Compound & Symmetry & Functional & Elastic constant C33 [GPa] & Elastic constant C44 [GPa] & Poisson's ratio (Hill average) & Longitudinal speed of sound in a polycrystal [km/s] & Transverse speed of sound in a polycrystal [km/s] & Elastic Debye temperature [K] \\
\hline
hexagonal TiRu$_6$P$_4$ & P-6m2 & PBEsol & 388.5 & 85.66 & 0.347 & 6.683 & 3.233 & 457.1 \\
hexagonal SrIrAs & P6$_3$/mmc & HSE12s & 103.7 & 28.86 & 0.328 & 4.061 & 2.053 & 240.6 \\